Calculated properties

When Ca2ZnWO6 [I4/m] is calculated with LDA (remark: doubtful), the average electron effective mass is 2.23 m₀.
When In3AlAsSb3 [R3m] is calculated with LDA, the mean atomic volume is 30.8 Å³/atom.